r2SCAN gives CrFePd14 [P4/mmm] a resistivity times mean free path along worst axis of 10.8 ×10⁻¹⁶ Ω m² and a spin polarisation of current of 2 %.
r2SCAN gives Rb3Ca4F12 [Im-3] a mean spins with what they induce (F) of 0.08 μB.
r2SCAN+rVV10 gives CsCuCl2 [R-3m] an electrons per atom (filled shells, Cs 5p) of 6.0, a band centre from the valence band top (filled shells, Cs 5p) of -7.37 eV, an electrons per atom (filled shells, Cu 3d) of 9.7, a band centre from the valence band top (filled shells, Cu 3d) of -0.39 eV, an electrons per atom (filled shells, Cl 3p) of 5.7 and a band centre from the valence band top (filled shells, Cl 3p) of -2.82 eV.
r2SCAN predicts that CaMgTi2O6 [R3] has a distance to the next valence band of 0.05 eV.
r2SCAN+U predicts that CaCr2O4 (calcium chromite) [Cmcm] has an electron density of states mass of 8.6 m_e, an effective density of conduction states at 300 K of 6.3e+20 per cm³, a distance to the next conduction band of its spin of 0.00 eV, a hole mass of 6.4 m_e, a hole density of states mass of 7.6 m_e and an effective density of valence states at 300 K of 5.3e+20 per cm³.
r2SCAN+U predicts that Li3Cr3TiO8 [R-3m] has a largest spin moment within a sphere of 2.43 μB.
r2SCAN gives SrMg3Ir2 [P6/mmm] an interband ε2 (3 eV) of 9.6 and an interband ε2 (5 eV) of 3.9.
HSE06 predicts that CsKHfO3 [Cmcm] has a calculated band gap of 5.11 eV.
r2SCAN predicts that Nb12PtAu3 [Pmmm] has a mean Bader basin volume (Nb) of 15.9 Å³, a mean Bader basin volume (Pt) of 23.2 Å³ and a mean Bader basin volume (Au) of 22.7 Å³.
r2SCAN predicts that BaMgZn [C2/m] has an absorption of a small sphere in water (400 to 700 nm) of 23 μm²/μm³ and an absorption of a small sphere in water (700 to 1350 nm) of 7.4 μm²/μm³.
r2SCAN predicts that Sc2RuIn2 [I4/mmm] has an electrons per atom (filled shells, Sc 3d) of 1.8, a band centre from the Fermi level (filled shells, Sc 3d) of -2.13 eV, an electrons per atom (filled shells, Ru 4d) of 7.5, a band centre from the Fermi level (filled shells, Ru 4d) of -2.32 eV, an electrons per atom (filled shells, In 5s) of 1.2 and a band centre from the Fermi level (filled shells, In 5s) of -5.55 eV.
r2SCAN+rVV10 shifted to the HSE06 gap gives KLiCe2Se4 [Cmcm] a refractive index at long wavelengths of 2.16, an electronic permittivity of 4.68, a refractive index at 589 nm of 2.25, a birefringence at long wavelengths of 0.038, a birefringence at 589 nm of 0.043 and an onset of direct absorption at 1 per μm of 3.06 eV.
r2SCAN predicts that Ti3NbIr [P-1] has an electrons per atom (filled shells, Ti 3d) of 2.9, a band centre from the Fermi level (filled shells, Ti 3d) of -1.57 eV, an electrons per atom (filled shells, Nb 4d) of 4.4, a band centre from the Fermi level (filled shells, Nb 4d) of -2.03 eV, an electrons per atom (filled shells, Ir 5d) of 7.9 and a band centre from the Fermi level (filled shells, Ir 5d) of -3.71 eV.
r2SCAN+U gives CaMnO3 (calcium manganite) [Pnma] a mean Bader basin volume (Ca) of 10.8 Å³, a mean Bader basin volume (Mn) of 6.5 Å³ and a mean Bader basin volume (O) of 11.4 Å³.
r2SCAN predicts that Au2PdGa [Fmmm] has a formation energy of -0.28 eV per atom.
r2SCAN+rVV10 predicts that TlRe3S4Cl2 [P-1] has a mean Bader basin volume (Tl) of 30.0 Å³, a mean Bader basin volume (Re) of 13.0 Å³, a mean Bader basin volume (S) of 24.5 Å³ and a mean Bader basin volume (Cl) of 28.6 Å³.
r2SCAN shifted to the HSE06 gap gives InNbO4 [C2/m] a refractive index at 589 nm (at 26° from a) of 1.99, a refractive index at 589 nm (at 43° from c) of 2.06 and a refractive index at 589 nm (along b) of 2.06.
r2SCAN gives Ni5Al6 [Immm] a bulk modulus of 158 GPa.
r2SCAN gives Sr2Ni3CuSb4 [P-4m2] a nearest neighbours (Ni–Sb) of 2.56 Å, a nearest neighbours (Cu–Sb) of 2.63 Å and a nearest neighbours (Sr–Ni) of 3.37 Å.
r2SCAN gives NaAgUS3 [P21/m] a calculated band gap with spin-orbit coupling of 0.36 eV.
r2SCAN+rVV10 predicts that C13H12FNO4 [P-1] has a field gradient Vzz (N) of -4.93 ×10²¹ V/m², a field gradient's asymmetry (N) of 0.58, a quadrupole coupling size (N) of 2.44 MHz, a highest NQR line (N) of 2.18 MHz, a field gradient Vzz (F) of 27.4 ×10²¹ V/m² and a field gradient's asymmetry (F) of 0.18.
r2SCAN predicts that ScTiCo2 [P4/mmm] has a states at the Fermi level of 0.40 per eV per atom.
HSE06 predicts that Li2AgRhF8 [Cmmm] has a calculated least direct gap of 2.06 eV.
r2SCAN predicts that Hf3Zr2In [Cmmm] has a mean Bader charge (Hf) of 0.12 e, a mean Bader charge (Zr) of 0.51 e and a mean Bader charge (In) of -1.36 e.